Calculated properties

r2SCAN+rVV10 predicts that the clean (100) surface of MgO following HF adsorption to a coverage of 11.4 molecules/nm² (1.41 nm² surface cell) (remark: a rebuilt layer, which a real surface needn't reach; from a provisional projection) has a ⟨ICOHP⟩ of intact O–Mg back bonds before modification (lifted surface O bearing 1 added H) of -1.41 eV and an average ICOHP(O–Mg) after modification over the back bonds that remain intact for a lifted surface O bound to 1 added H of -1.36 eV.